DFT results

We ran r²SCAN+rVV10 on the band of the Si-N stretch of NH2 bonded to Si (mixed with the motion of the slab's own bonds; 4 modes per cell) on Si(100)-(2×1) surface made up of H–Si–Si–NH2 dimers with all NH2 groups on one side of the row (cell area 1.2 nm²) and found that its ω_harm (intensity-weighted mean) is 816 cm^-1 and its harmonic frequency of the deuterated isotopologue (D replacing H) is 775 cm^-1.

We ran r²SCAN+rVV10 on the band of the antisymmetric Hf-O stretch of OH bonded to Hf (one mode per cell) at the reacting site before the step Hf-O-H* + SiH3(NiPr2) → Hf-O-SiH3* + HNiPr2 (earlier: HfCl4 binds at O-H and loses Cl as HCl, then H2O replaces the grafted group's Cl with OH, releasing HCl (three times)) on α-cristobalite SiO2(101) slab bearing 4.9 single silanols (≡Si-OH) per square nanometer of surface (cell area 1.6 nm²) (remark: such values missed their lab check in r2SCAN+rVV10; less sure, as it couples to atoms that were held) and found that its harmonic frequency is 552 cm^-1 and its harmonic frequency of the deuterated isotopologue (D replacing H) is 535 cm^-1.